| Crystal | Case | Method | Remark | Result |
|---|---|---|---|---|
| Si0.5Ge0.5(100)-(2×1), with one Cl on each dimer atom | etch step (*Si)SiCl3 → *SiCl + SiCl2(g) (SiCl2 leaving; once the site has reacted with 2 HCl), surface unit cell of 1.22 nm² | r²SCAN+rVV10 | includes the strain of a crowded layer; one random arrangement of the alloy | length of the Si–Cl bond formed in the reaction, in the product geometry 2.08 Å |
| Si(100)-(2×1), with one Cl on each dimer atom | etch step (*Ge)2(*GeCl)SiCl + HCl(g) → (*Ge)(*GeCl)SiCl2 + *GeH (HCl breaking the Si-Ge back bond; Ge in place of three of the site's Si neighbours), 1.18 nm² cell | r²SCAN+rVV10 | - | r(Si–Cl) (newly formed bond, product) 2.05 Å; r(Ge–H) (newly formed bond, product) 1.54 Å |
| amorphous SiO2 surface with 4.1 OH nm⁻² | etch step (*O)2Si(OH)2 + HCl(g) → (*O)SiCl(OH)2 + *OH (HCl breaking the Si-O back bond), four-coordinate silicon site, initial bond distances to oxygen 1.60, 1.63, 1.64 and 1.64 Å, 1.45 nm² cell | r²SCAN+rVV10 | one patch of a glass that a learned potential made; one site of one small amorphous model; the surface is metastable, as it has a lower form | length of the Si–Cl bond formed in the reaction, in the product geometry 2.09 Å; length of the O–H bond formed in the reaction, in the product geometry 0.96 Å |